Computed values

Compound & Case & Method & Remark & ΔQ in the one-dimensional configuration coordinate diagram (0/-1) [amu^½ Å] & Largest atomic displacement between the 0 and -1 charge states [Å] \\
\hline
monoclinic hafnium(IV) oxide & cadmium-on-hafnium substitution (Cd$_\text{Hf}$), μ$_{tot}$(q = 0) = 0 μB, μ$_{tot}$(q = -1) = 1 μB & hybrid DFT (HSE06) & one charge is never the lowest (negative U) & 4.32 & 0.65 \\